Simulation summary

| Crystal | Case | Method | Remark | Energy change on adsorption of the intact molecule (negative if bound) [eV] |
|---|---|---|---|---|
| clean (110) facet of Mo | butylamine adsorbed, 1.12 nm² supercell | optB88-vdW//r²SCAN+rVV10 | not checked against measurements | -1.57 |
| amorphous Al2O3 with 7.2 OH per nm² | Mo(CO)6 adsorbed on a full inhibitor layer of bis(dimethylamino)dimethylsilane (bound by SiMe2(NMe2)2 + H* → SiC4H12N* + C2H7N; 1.8 per nm²), 1.11 nm² cell | ωB97M-V//r²SCAN+rVV10 | not checked against measurements; one patch of a glass that a learned potential made; the slab has a lower form | -0.58 |
| clean (111) facet of Cu | bis(ethylcyclopentadienyl)ruthenium adsorbed on a full inhibitor layer of butanethiol (bound by BuSH → C4H9S* + ½ H2; 6.1 per nm²), less one molecule per cell,, 1.48 nm² supercell | rev-vdW-DF2//r²SCAN+rVV10 | not checked against measurements | -0.68 |
| clean (110) facet of W | C6H6 adsorbed, 1.13 nm² supercell | optB88-vdW//r²SCAN+rVV10 | not checked against measurements | -2.24 |
| a-Si3N4 slab terminated by NH2 (4.3 nm⁻²) and NH (4.3 nm⁻²) | MoO2Cl2 adsorbed on a full inhibitor layer of CF3C2H4SH (bound by CF3C2H4SH + NH2* → C3H4SF3* + NH3; 3.4 per nm²), 1.16 nm² supercell | rev-vdW-DF2//r²SCAN+rVV10 | not checked against measurements; one patch of a glass that a learned potential made; the slab has a lower form | -0.41 |
| clean (0001) facet of Ru | H2O adsorbed on a full inhibitor layer of (dimethylamino)trimethylsilane (bound by SiMe3(NMe2) → SiC5H14N* + ½ H2; 1.9 per nm²), 1.57 nm² supercell | r²SCAN+rVV10 | this method missed its lab check on layers' densities and losses | -0.56 |
| a-Si2N2O surface with 1.7 NH2 nm⁻², 3.4 OH nm⁻² and 3.4 NH nm⁻² | (dimethylamino)trimethylsilane adsorbed, 1.18 nm² supercell | rev-vdW-DF2//r²SCAN+rVV10 | not checked against measurements; one patch of a glass that a learned potential made; the slab has a lower form | -0.72 |
| amorphous SiO2 with 4.1 OH/nm² | (cyclopentadienyl)tris(dimethylamido)hafnium adsorbed on a full inhibitor layer of butyltrihydroxysilane (bound by Si(nBu)(OH)3 + H* → SiC4H11O2* + H2O; 2.8 per nm²), less one molecule per cell,, 1.45 nm² supercell | ωB97M-V//r²SCAN+rVV10 | not checked against measurements; a better pose may have been missed; one patch of a glass that a learned potential made; the slab has a lower form | -0.95 |
| amorphous MoO3 slab with a surface OH density of 4.1 per nm², modeling the native oxide on molybdenum | tetrakis(ethylmethylamido)hafnium adsorbed, 1.46 nm² supercell | r²SCAN+rVV10 | not checked against measurements; an electron probably moves on adsorption; one patch of a glass that a learned potential made | -2.21 |
| amorphous Ta2O5 with 4.7 OH/nm² | trichloro(cyclopentadienyl)hafnium adsorbed, 1.27 nm² supercell | ωB97M-V//r²SCAN+rVV10 | not checked against measurements; includes a surface proton's move; one patch of a glass that a learned potential made; the slab has a lower form | -2.07 |
| clean (100)-oriented TiN surface | bis(ethylcyclopentadienyl)ruthenium adsorbed on a full inhibitor layer of 1,2,4-triazole (bound by triazole → C2H2N3* + ½ H2; 5.6 per nm²), 1.78 nm² supercell | optB88-vdW//r²SCAN+rVV10 | not checked against measurements | -1.19 |
| amorphous HfO2 with 6.7 OH/nm² | tricarbonyl(trimethylenemethane)ruthenium adsorbed on a full inhibitor layer of 3-hexyne (bound by hexyne + H* → C6H11*; 2.5 per nm²), less one molecule per cell,, 1.19 nm² supercell | HSE06-D3(BJ)//r²SCAN+rVV10 | not checked against measurements; one patch of a glass that a learned potential made | -0.90 |
| clean (0001) facet of Co | bis(cyclopentadienyl)cobalt adsorbed on a full inhibitor layer of (dimethylamino)trimethylsilane (bound by SiMe3(NMe2) → SiC5H14N* + ½ H2; 2.0 per nm²), less one molecule per cell,, 1.47 nm² supercell | optB88-vdW//r²SCAN+rVV10 | not checked against measurements | -1.36 |
| hydroxylated monoclinic ZrO2 (-111) surface with a bridging OH density of 4.5 nm⁻² | (1-ethyl-1,4-cyclohexadiene)(ethylbenzene)ruthenium adsorbed, 1.33 nm² supercell | HSE06-D3(BJ)//r²SCAN+rVV10 | not checked against measurements | -1.35 |
| AlN(0001), with NH2 on three in four of the top Al atoms and NH3 on the rest | tetraisopropoxohafnium adsorbed, 1.00 nm² cell | optB88-vdW//r²SCAN+rVV10 | not checked against measurements; crowded by its periodic images; the polar slab has an unscreened field | -1.63 |
| amorphous WO3 with 4.1 OH per nm² (a model of tungsten's native oxide) | HfCl4 adsorbed on a full inhibitor layer of acetic acid (bound by AcOH + OH* → C2H3O2* + H2O; 3.4 per nm²), 1.46 nm² cell | rev-vdW-DF2//r²SCAN+rVV10 | not checked against measurements; one patch of a glass that a learned potential made | -1.14 |
| bare C54-TiSi2(001) | MoO2Cl2 adsorbed on a full inhibitor layer of trimethoxy(propyl)silane (bound by Si(nPr)(OMe)3 → SiC5H13O2* + CH3O*; 1.3 per nm²), 1.57 nm² cell | rev-vdW-DF2//r²SCAN+rVV10 | not checked against measurements; includes a rearrangement of the surface; the slab has a lower form | -4.36 |
| Cu2O(100) model of the Cu native oxide, with 5.6 bridging OH sites per nm² | tetrakis(dimethylamido)molybdenum adsorbed, 1.43 nm² supercell | optB88-vdW//r²SCAN+rVV10 | not checked against measurements | -1.16 |